Calculated properties

PdIrGe in P4/nmm, substitutional Ga impurity at the Ge site, 1-in-8 replacement by PET-OMat-S (machine-learned potential) => substitution energy 0.2 eV
ordered Mg0.75Hg0.25O in Cmmm, neutral Hg vacancy, pure-element reservoirs, 32-atom supercell by PBE+D3(BJ) (remark: doubtful: it includes the strain energy of another functional's geometry) => formation energy 2.9 eV
diaspore (HAlO2) by DFT (PBEsol) => computed smallest direct gap 5.947 eV
In2NAs(11-20) surface in R3m, 3.9 Å thick by r2SCAN meta-GGA (remark: doubtful: it includes the strain energy of another functional's geometry) => surface energy 0.4 J/m²
Heusler AlRu2Ti(110) surface, 4.3 Å thick by DFT (PBEsol) => mean distance to the nearest neighbour 2.471 Å, distance between the film's outermost nuclei 2.248 Å, shortest distance between two atoms 2.436 Å
VScC2 in R-3m by WC => density of states within about 0.2 eV of the Fermi level 0.222 states/eV per atom
δ′-dititanium nitride(110) surface, 4.4 Å thick by DFT (PBEsol) => mean distance to the nearest neighbour 1.955 Å, distance between the film's outermost nuclei 2.831 Å, shortest distance between two atoms 1.918 Å
ZnHgSTe in P3m1, (11-20) surface, 6.5 Å film by PBE+D3 => electron affinity 3.8 eV
AlGaS3(100) surface in C2/m, 22.7 Å thick by HSE06@PBE => ionization energy 6.9 eV
Sr4HfZrTi2O12 in I4/mmm by MACE-MPA-0 (machine-learned potential) => highest zone-centre vibration of the computed cell 845.6 cm⁻¹
ordered BaTe0.25Se0.75 in Pm-3m by DFT (PBEsol) => hole mass (harmonic mean over directions) 0.388 m_e, shear modulus (Hill average) 21.52 GPa, Young's modulus (Hill average) 54.18 GPa, highest zone-centre vibration of the computed cell 133.6 cm⁻¹, energy of mixing from BaTe and BaSe in the Fm-3m structure 27.81 meV/atom, Poisson's ratio (Hill average) 0.259
CoNiSi4 in R-3m by MACE-MPA-0 (machine-learned potential) => formation energy -0.4 eV per atom
ordered W0.75Mo0.25S2 in P-6m2, neutral interstitial Cu, pure-element reservoirs, 48-atom supercell by PBE+D3(BJ) => formation energy 1.8 eV
GeTi3O8 in R3m by DFT (PBEsol) => formation energy -2.7 eV per atom
carbon in Fd-3m by MEAM (force field) => highest zone-centre vibration of the computed cell 884.2 cm⁻¹
alpha-lead(II) oxide in P4/nmm, neutral Pb vacancy, 32-atom cell, Pb-rich growth conditions by rev-vdW-DF2 (remark: doubtful) => formation energy 4.2 eV